DFT results

According to PET-MAD-S 1.6 (machine-learned potential), hexagonal NbS (P6<sub>3</sub>/mmc) (B4-type starting model) has an energy relative to the NiAs-type phase of 425.7 meV atom⁻¹.